Calculations on NF3/α-quartz SiO2(0001) (bare, Si–O–Si-terminated) (coverage 0.70 per nm², intact) with ωB97M-V//r2SCAN+rVV10 (remark: not checked against measurements) yield an Ead (negative values indicate attraction to the surface) of -0.18 eV.